| Compound | Space group | Case | Functional | Remark | Result |
|---|---|---|---|---|---|
| MgMn2Se3(010) surface | Immm, orthorhombic | terminated by MgMn2Se3 over MgMn2Se3 | r2SCAN | - | isotropic surface stress f (tensile positive) 1.5 N/m |
| TlTaS3 | Pnma | S on Tl's site | r2SCAN with HSE06 band edges | further charges may be stable | zero-phonon line for electron capture in charge state +2 0.67 eV; relaxation energy E_rel (electron capture, initial charge +2) 0.35 eV; ⟨ħω⟩ (e⁻ capture, initial q = +2) 31 meV; Huang–Rhys factor S (lower bound, electron capture, q = +2) 11.4; classical barrier for electron capture by multiphonon emission at a center of charge +2 0.07 eV |
| α-alumina | R-3c, rhombohedral | C-Si pair (CAl–SiAl) | HSE06 | C_Al–Si_Al(-2) has rearranged away from the named sites; the host may rearrange around C_Al–Si_Al(-2) | (2-/-) CTL above the VBM 5.72 eV; (2-/-) CTL below the CBM 2.38 eV |
| zirconia (ZrO2) | - | diffusion of interstitial Cu, monoclinic, 2+ charge state, unpaired electrons: 1 | r2SCAN | this method missed its lab check | activation energy for 3D migration 2.97 eV |